crystal, symmetry, method, remark, ordinary weak-field Hall coefficient at 295 K (negative if electron-like) (field along a) [×10⁻¹⁰ m³/C], ordinary weak-field Hall coefficient at 295 K (negative if electron-like) (field along c) [×10⁻¹⁰ m³/C], ordinary weak-field Hall coefficient at 295 K (negative if electron-like) (averaged over directions) [×10⁻¹⁰ m³/C], phonon-limited Hall mobility at 295 K (from the means over directions) [cm²/(V s)]
L10 TiGa, P4/mmm, RPBE + Boltzmann transport with electron-phonon scattering, the same calculation in r2SCAN missed its lab check on Hall coefficients for a constant mean free path, -0.790, -0.627, -0.736, 4.3